{"compound": "H₂O-based thermal ALD of ruthenium from [Ru(η⁶-p-cymene)(η⁴-1,3-cyclohexadiene)] on Ru(0001)", "system": "doses: 10 Pa for 2 s then 100 Pa for 10 s, with 5 s purges, chd: 1,3-cyclohexadiene, cymene: p-cymene", "method": "a mean-field microkinetic model on RPBE//rev-vdW-DF2 (worse than guessing on published processes)", "remark": "this model missed its lab check; the model has no sink for the precursor's carbon, so any that stays limits growth; no growth of Ru; that may be false, as this functional puts deposition too far uphill", "net number of Ru atoms deposited per unit area per cycle at 100 °C [atoms/nm²]": 0.00, "net number of Ru atoms deposited per unit area per cycle at 200 °C [atoms/nm²]": 0.00, "net number of Ru atoms deposited per unit area per cycle at 300 °C [atoms/nm²]": 0.00, "net number of Ru atoms deposited per unit area per cycle at 400 °C [atoms/nm²]": 0.00}